Calculated properties

When a (100) slab of W<sub>5</sub>Mo<sub>7</sub> (C2/m) (d<sub>slab</sub> = 6.7 Å) is calculated with hybrid DFT (HSE06) (remark: doubtful: it includes the strain energy of another functional's geometry), the γ<sub>surf</sub> is 3.59 J/m^2.